CuCo5 (C2/m) was studied in DFT-LDA, where its calculated E_gap equals 0.00 eV.
Within HSE06 hybrid DFT, NaLiBeGeSe4 (I-4, No. 82) (+1% [001] uniaxial strain) is found to have a calculated E_gap of 3.12 eV.
Zr4Ta4SiGe3 (Pm, No. 6) (lattice parameters set to Zr4Mo4SiGe3 values) was studied in BLYP, where its calculated E_gap equals 0.00 eV.
Within HSE06 hybrid DFT, LaYFe2CSi2 (Cm, No. 8) (+2.4% strain along the [010] axis, no transverse cell relaxation) is found to have a calculated E_gap of 0.00 eV.